formula, symmetry, case, method, remark, result
abstraction B(CH3)3(g) + CF3(g) → B(CH2)(CH3)2(g) + CHF3(g), -, -, ωB97M-V//ωB97X-D3(BJ), this method missed its lab check on activation energies, activation enthalpy ΔH‡ at 298 K for the doublet pathway from isolated reactants 24.6 kJ mol⁻¹
"monoclinic Hf0.5Zr0.5O2 (P21/c) missing 3.12% of its O atoms, with the resulting vacancies uncompensated", -, "epitaxially strained to the (001) plane of the polar phase at -2% biaxial strain, in its own lowest-energy orientation, single Hf16Zr16O62 SQS", r²SCAN+rVV10, -, "Q_Bader(Hf), mean 2.71 e; Q_Bader(Zr), mean 2.52 e; Q_Bader(O), mean -1.35 e"
GaSb, -, point defect Be_Ga, DD-RSH-CAM + a hydrogenic model with r²SCAN's band mass, "an unsure finite-size correction; spin-orbit coupling matters here, and is left out; this method missed its lab check", (0/−1) level relative to the valence band maximum 0.02 eV; (0/−1) level's depth below the conduction band minimum 1.00 eV
amorphous phase of In-Ga-Zn-O with 1:3:2 cation stoichiometry, -, "O atom (bonded to 1 In, 1 Ga and 1 Zn; to 2 In and 1 Ga without the defect; 2.08 Å from the defect) at an O vacancy (charge +2; the missing O was bonded to 2 In, 1 Ga and 1 Zn; nearest metals Zn at 2.2 Å, In at 2.3 Å, In at 2.3 Å, Ga at 2.9 Å and Ga at 3.2 Å)", LAK on r²SCAN geometries, such values missed their lab check; a learned potential made the glass, ¹⁷O quadrupolar coupling constant C_Q 4.40 MHz
second transition state in the aqueous oxidation of the Si-H bond of SiH2(SiH3)-H (a cluster model of silicon) by H2O2 with HF, -, "3 further explicit waters, etchant at 1 mol/L, its parts already together, multistep oxidation; at this point: H-O forms, Si-H breaks, O-O breaks and H transfer", ωB97M-V/SMD//B3LYP-D4, -, WBI of the Si–H bond to the leaving group 0.65; IAO charge on the central Si atom 0.65 e; intrinsic atomic orbital (IAO) charge of the departing hydrogen -0.27 e
aqueous-phase reaction of H2O with SiF3-SiH2F (Si cluster model) that breaks the Si-Si bond, -, "associative pathway in pure water, 3 extra explicit H2O", ωB97M-V/SMD//B3LYP-D4, this method missed its lab check; the change with temperature is unreliable, "overall free-energy barrier ΔG‡ (80 °C, largest climb from the reactants or any earlier minimum) 88.8 kJ mol⁻¹; log10 of the per-bond transition state theory rate in s⁻¹ at 80 °C in pure H2O -0.3; overall free-energy barrier ΔG‡ (160 °C, largest climb from the reactants or any earlier minimum) 102.2 kJ mol⁻¹; log10 of the per-bond transition state theory rate in s⁻¹ at 160 °C in pure H2O 0.6"
clean Ru(0001), -, "band of the antisymmetric deformation of CH3 bonded to Pt (6 modes per cell) at the reacting site after the step Pt(MeCp)Me3 → C9H15Pt* + H* (Pt(MeCp)Me3 dissociates at a C-H bond of the ring's methyl), 1.0 nm² per periodic cell", rev-vdW-DF2, such values missed their lab check in r2SCAN+rVV10; the product may have lower forms, mean harmonic wavenumber weighted by IR intensity 1402 cm^-1
an extra Ga atom in amorphous SiO2 of low density, -, mean over cells' lowest sites, r²SCAN+rVV10 on r²SCAN geometries, not checked against measurements; the glass is a bond-switching model; inside a band, (+2/+1) level relative to the valence band maximum -0.22 eV
Bi_6 on clean TiC(100), -, energetically best mounded or standing shape, r²SCAN+rVV10, -, "shortest intracluster Bi–Bi distance 2.98 angstrom; shortest distance to a surface C atom 2.26 angstrom; Σq_Bader over the cluster atoms 0.86 e; ms of the cluster (Hirshfeld, net) 0.0 μ_B; energy to detach the cluster from the support with its shape held frozen (positive if bound) 7.42 eV"
clean Si(111)-(2×2) adatom surface, -, "band of the Si-H stretch of SiH bonded to two Cl and Si (one mode per cell) at the reacting site after the step SiH2Cl2(g) → SiHCl2* + H* (at an adatom and the nearest rest atom (bare Si and bare Si)), 1.5 nm² per periodic cell", rev-vdW-DF2, the product may have lower forms, harmonic frequency ω 2146 cm^-1
densified glassy SiO2, -, "reaction Si-O + HCl → Si-Cl + H-O of one molecule with one Si-O bond, for one 1.65 Å Si–O bond chosen for its low-energy transition state, attacked Si coordinated by 4 O, leaving O by 2 Si, Si–O–Si angle 116°", r²SCAN on r²SCAN+rVV10 geometries, the same calculation in r2SCAN+rVV10 missed its lab check on reaction energies; the glass is a bond-switching model, "ΔE_rxn (vs. free molecule + empty glass, negative = favourable) 0.67 eV"
amorphous phase of In-Ga-Zn-O with 1:1:2 cation stoichiometry, -, "In atom (bonded to 5 O at 2.07 to 2.20 Å), defect-free quenched configuration #7", DFT (r2SCAN), "such values missed their lab check, which had only other elements; a learned potential made the glass", indium-115 quadrupolar coupling C_Q 129 MHz; electric field gradient asymmetry parameter 0.84
hexagonal La2O3, P-3m1, "(F_O–Zr_La) defect complex, charge -1, spin 1/2, on the O site with 6 La at a mean 2.73 Å, about C1 symmetry, nucleus: Zr with 5 O at 2.05 to 2.20 Å, part of the defect, 4.22 Å from the atom with the most spin", PBEsol on HSE06 geometries, the cell is far too small for this state; the isotropic part is numerically unsure by about 3 MHz; the isotropic part lacks core polarization, ⁹¹Zr Fermi contact term A_iso 1.64 MHz
bare anatase TiO2(101), -, "ordered monolayer of the phosphonic acid C12H24F3O3P (R-PO(OH)2 → RPO3H* + H*, R = 12,12,12-trifluorododecyl, H* on a surface anion), 3.45 molecules per nm², 2 per cell", optB88-vdW on rev-vdW-DF2 geometries, not checked against measurements, "average reaction energy per adsorbate (uncoated surface and gas as reference, negative = favourable) -3.67 eV"
the reaction Ni(dmap)2* → Ni(dmap)* + dmap* on Ni/Si-terminated NiSi(111) precovered with 2.6 N(CH3)2 per nm², -, "1.54 nm² cell, dmap: 1-dimethylamino-2-propoxide", optB88-vdW//rev-vdW-DF2, "the same calculation in rev-vdW-DF2 missed its lab check on clean surfaces' barriers; the layer rearranges into a higher form than its reference, and a lower one may exist; any barrier to entering the layer is left out", ETS − E(gas-phase reactant) -2.78 eV
GaP, -, "(Y_Ga–V_Ga) defect complex, in the most stable geometry along its diffusion pathway", DFT (PBEsol), not checked against measurements, "ΔV_rel (q = -3, EF = EV) -4.4 Å³; relaxation volume ΔV_rel of the -3 charge state, Fermi energy at the conduction band edge 5.8 Å³"